{"compound": "NbRu2Fe", "space_group": "P4/mmm, No. 123", "method": "rVV10", "remark": "without LO-TO splitting", "highest Γ-point phonon frequency [cm⁻¹]": 240}
{"compound": "Pb2SnNb3O9", "space_group": "Cmmm, No. 65", "method": "MACE-MPA-0 (machine-learned potential)", "volume [Å³/atom]": 14}